Simulation summary

Q: What does r²SCAN give for a neutral Pd vacancy in Pd5Ga3 (Pbam) (Pd-rich)?
A: The energy of formation is 1.30 eV.

Task: estimate the r²SCAN result for a neutral vacant C site in Hf$_{2}$Nb$_{2}$C$_{3}$ (C2/m, #12) (C-rich).
Answer: energy of formation 2.17 eV